First-principles data

Experiment gives undoped TeI (β, C2/m) a band gap of 0.78 eV (single crystal, thermal gap from conductivity, electrical conductivity vs temperature). According to HSE06+D3(BJ), neutral antisite iodine on the tellurium sublattice (I_Te) (3-fold site) in beta-TeI (cell size N_atoms = 24) has a calculated widest DOS gap near the Fermi level E_F of 1.057 eV and a calculated ε(lowest unoccupied) − ε(highest occupied) of 0.000 eV.